Calculated properties

| Crystal | Symmetry | Functional | Density of states N(E) averaged over approximately E_F ± 0.2 eV [states/eV per atom] |
|---|---|---|---|
| Ti2Zr3WC3 | P3m1 | HSE12s+SOC | 0.484 |